Computed values

The etch step (*O)3Si(CH3) + H2O(g) → (*O)3Si(OH) + CH4(g) (H2O replacing CH3) on a-SiO2 with a surface Si-CH3 concentration of 4.1 × 10¹⁴ cm⁻² (initial coordination shell of the reacting Si: 3 O at 1.61, 1.64 and 1.66 Å plus 1 C at 1.84 Å, scissile bond 1.84 Å, supercell area 1.45 nm²) was studied in transition-state theory on HSE06-D3(BJ)//r²SCAN+rVV10 (remark: r2SCAN+rVV10 missed its lab check on barriers; may include the release of crowding strain; one patch of a glass that a learned potential made; one site of one small amorphous model), where its log10 of the rate of passage through the TS in s⁻¹ per free site from the gas-phase reactant at 1 Torr and 25 °C equals -29.2, its log10 of the rate of passage through the TS in s⁻¹ per free site from the gas-phase reactant at 1 Torr and 250 °C equals -15.8, its log10 of the rate of passage through the TS in s⁻¹ per free site from the gas-phase reactant at 1 Torr and 600 °C equals -8.5, its log10 k (k in s⁻¹, reaction from the adsorbed state, 25 °C) equals -25.3, its log10 k (k in s⁻¹, reaction from the adsorbed state, 250 °C) equals -9.7 and its log10 k (k in s⁻¹, reaction from the adsorbed state, 600 °C) equals -1.5. The etch step (*Si)2(*SiH)SiF + H2O(g) → (*Si)2SiF(OH) + *SiH2 (H2O breaking the Si-Si dimer bond) on silicon (100)-(2×1) with a single hydrogen on each dimer atom (A = 1.18 nm² per surface cell) was studied in transition-state theory on RPBE//r²SCAN+rVV10 (remark: r2SCAN+rVV10 missed its lab check on barriers), where its lg(r/s⁻¹) per free surface site at 25 °C, starting from the gas at a pressure of 1 Torr equals -19.9, its lg(r/s⁻¹) per free surface site at 250 °C, starting from the gas at a pressure of 1 Torr equals -10.4 and its lg(r/s⁻¹) per free surface site at 600 °C, starting from the gas at a pressure of 1 Torr equals -5.2. The etch step H2O2(g) → H2O (near the surface, with no covalent bond to it) + O (on the site's neighbour Si and a further Ge), with the surface's Si-Ge parted (the first reaction of H2O2 near the Si-Si back bond of (*Ge)(*GeH)(*Si)SiH) on Si0.5Ge0.5(100)-(2×1):H (one H per dimer atom) (at a site with one Si that starts bonded to Si at 2.36, Si at 2.36, Si at 2.39 and Ge at 2.41 Å, 1.22 nm² cell) was studied in transition-state theory on rev-vdW-DF2//r²SCAN+rVV10 (remark: r2SCAN+rVV10 missed its lab check on barriers; another bond may react more easily; one random arrangement of the alloy), where its log10 of the rate of passage through the TS in s⁻¹ per free site from the gas-phase reactant at 1 Torr and 25 °C equals -1.3, its log10 of the rate of passage through the TS in s⁻¹ per free site from the gas-phase reactant at 1 Torr and 250 °C equals 0.5, its log10 of the rate of passage through the TS in s⁻¹ per free site from the gas-phase reactant at 1 Torr and 600 °C equals 1.7, its log10 k (k in s⁻¹, reaction from the adsorbed state, 25 °C) equals 4.6, its log10 k (k in s⁻¹, reaction from the adsorbed state, 250 °C) equals 8.0 and its log10 k (k in s⁻¹, reaction from the adsorbed state, 600 °C) equals 9.9. The etch step (*Ge)2(*GeH)GeH + MeOH(g) → (*Ge)2(*GeH)Ge(OCH3) + H2(g) (MeOH replacing H) on Ge(100)-(2×1), with one H on each dimer atom (1.28 nm² cell) was studied in transition-state theory on r²SCAN+rVV10 (remark: this method missed its lab check on barriers), where its log10 of the rate of passage through the TS in s⁻¹ per free site from the gas-phase reactant at 1 Torr and 25 °C equals -19.6, its log10 of the rate of passage through the TS in s⁻¹ per free site from the gas-phase reactant at 1 Torr and 250 °C equals -10.4, its log10 of the rate of passage through the TS in s⁻¹ per free site from the gas-phase reactant at 1 Torr and 600 °C equals -5.3, its log10 k (k in s⁻¹, reaction from the adsorbed state, 25 °C) equals -14.5, its log10 k (k in s⁻¹, reaction from the adsorbed state, 250 °C) equals -3.5 and its log10 k (k in s⁻¹, reaction from the adsorbed state, 600 °C) equals 2.4. Within transition-state theory on ωB97M-V//r²SCAN+rVV10 with a CCSD(T) cluster correction, the etch step (*N)2Si(OH)2 + H2O(g) → (*N)Si(OH)3 + *NH (H2O breaking the Si-N back bond; once the site has reacted with 1 H2O; the site also has a dative bond to *NH2) on β-Si3N4 (0001) slab with 6.0 surface NH2 and 6.0 surface NH per square nanometer (A = 1.50 nm² per surface cell) (remark: r2SCAN+rVV10 missed its lab check on barriers; a higher saddle may lie on the way; a lower path may exist) is found to have a lg(r/s⁻¹) per free surface site at 25 °C, starting from the gas at a pressure of 1 Torr of -11.6, a lg(r/s⁻¹) per free surface site at 250 °C, starting from the gas at a pressure of 1 Torr of -5.9, a lg(r/s⁻¹) per free surface site at 600 °C, starting from the gas at a pressure of 1 Torr of -2.8, a log10 of the surface reaction rate constant in s⁻¹ at 25 °C, from the adsorbed state of -9.5, a log10 of the surface reaction rate constant in s⁻¹ at 250 °C, from the adsorbed state of -0.4 and a log10 of the surface reaction rate constant in s⁻¹ at 600 °C, from the adsorbed state of 4.4.